Computed values

compound & system & method & remark & ¹⁷O quadrupolar coupling constant C_Q [MHz] & asymmetry parameter η of the electric field gradient tensor \\
\hline
amorphous InGaZnO₄ cooled from the melt at 3 K/ps & O atom (bonded to 2 In and 1 Zn; 3.26 Å from the defect) at an O vacancy (charge 0; the missing O was bonded to 1 In, 1 Ga and 2 Zn; nearest metals Ga at 1.6 Å, Zn at 1.9 Å, Zn at 2.5 Å, In at 2.5 Å and Ga at 3.5 Å) & r²SCAN & such values missed their lab check; a learned potential made the glass & 5.58 & 0.61 \\